First-principles data

[PET-OMat-S (machine-learned potential)] ordered Cd₀.₅Hg₀.₅Se₀.₂₅Te₀.₇₅ (Ima2): compression modulus = 35 GPa
[DFT-PBEsol] PdCuZn₄ (C2/m): compression modulus = 132 GPa
[DFT-PBEsol] CrV₂ZnN (P4/mmm), lattice fixed to that of CrFe₂ZnN: compression modulus = 342 GPa
[DFT (r2SCAN)] Ca₂ScPd₄Ge₃ (P-4m2): compression modulus = 96 GPa
[SevenNet-0 (machine-learned potential)] NbWMo₄ (Cmmm): compression modulus = 250 GPa
[PET-OMat-S (machine-learned potential)] Ca2LaPt2PdPb3 (Amm2): compression modulus = 65 GPa
[PET-MAD-S 1.6+D3(BJ) (machine-learned potential)] Na₄ZnAs₂ (R-3m): compression modulus = 24 GPa
[DFT-PBEsol] ordered Mg₀.₇₅Hg₀.₂₅S (P-43m): compression modulus = 58 GPa
[MACE-MPA-0 (machine-learned potential)] Ca₂CdO₃ (Immm): compression modulus = 106 GPa
[PET-OMat-S (machine-learned potential)] Sc₄As₂PSe (P4/mmm): compression modulus = 88 GPa
[PET-OMAD-S (machine-learned potential)] Cd₄Mg₂SeTe₅ (Cm): compression modulus = 39 GPa
[MACE-MPA-0 (machine-learned potential)] Al2GaP2As (I4mm): compression modulus = 95 GPa
[SevenNet-0 (machine-learned potential)] CuGa₂PSe₂ (I-4m2): compression modulus = 67 GPa
[PET-OMat-S+D3(BJ) (machine-learned potential)] Bi₃InS₆ (R-3m), R-3m atomic arrangement with 17% mixed pairs: compression modulus = 36 GPa
[MACE-MPA-0 (machine-learned potential)] Tl₂H₄AsPO₈ (C2): compression modulus = 19 GPa
[DFT-PBEsol] CdTaNi₂ (P4/mmm): compression modulus = 150 GPa
[MACE-MPA-0 (machine-learned potential)] SrSbS₄ (P-1) (remark: doubtful: it relaxed to a cell whose proportions differ from the given one's by over 8%): compression modulus = 25 GPa
[GAM] LaScCu₂O₄ (P-3m1): compression modulus = 102 GPa
[DFT (r2SCAN)] Pd3FePt4 (P4/mmm), on the lattice of Mn3FePt4: compression modulus = 226 GPa
[PET-OMat-S (machine-learned potential)] CaZnSn₄ (Immm): compression modulus = 40 GPa
[DFT (r2SCAN)] V₄WC₄P (R-3m): compression modulus = 275 GPa
[DFT (r2SCAN)] Ti₃TaCd₂C₂ (P3m1), lattice fixed to that of Ti₃TaIn₂C₂: compression modulus = 135 GPa
[r²SCAN+D3(BJ)] C₁₇H₁₀N₅O₈Se₄ (P-1): compression modulus = 15 GPa
[SevenNet-l3i5 (machine-learned potential)] LiLa₂RuO₆ (C2/m): compression modulus = 92 GPa
[hybrid DFT (HSE06)] Y₄Zn₂Al (R-3m): compression modulus = 49 GPa
[SevenNet-0 (machine-learned potential)] NiSb2O6 (Cmmm): compression modulus = 154 GPa
[MACE-MPA-0 (machine-learned potential)] ordered Cd₀.₂Hg₀.₂Zn₀.₆Se (R3m): compression modulus = 48 GPa
[DFT (r2SCAN)] ordered Mg₀.₅Cd₀.₅BeTe₂ (P3m1): compression modulus = 46 GPa
[DFT-PBEsol] MgIn2HfO6 (R-3) (remark: doubtful: the cells may differ in a second way, such as a distortion that only some of them made, so their differences needn't come from the stated change): compression modulus = 137 GPa
[HSE06+D3] IrTeF (P3m1): compression modulus = 47 GPa
[r²SCAN+rVV10] Sr₂CdO₂I₂ (C2/m): compression modulus = 39 GPa
[SevenNet-0 (machine-learned potential)] Ru₃Ni (Imm2): compression modulus = 266 GPa